Simulation summary

Compound  Space group  Functional  RPA interlayer binding energy [meV Å⁻²]
trigonal Bi4As2Se3  No. 164  the RPA on parting layers (on PBEsol's orbitals, with r2SCAN+D4's spacing and relaxation)  28.2
rhombohedral thorium nitride iodide  No. 166  the RPA on parting layers (on PBEsol's orbitals, with r2SCAN+D4's spacing and relaxation)  9.9